* ZrTeHBr [R3m]: HSE06+D3(BJ) energy of formation -1.23 eV per atom
* Cu3 Pd4 [R3]: GGA-PBEsol energy of formation -0.07 eV per atom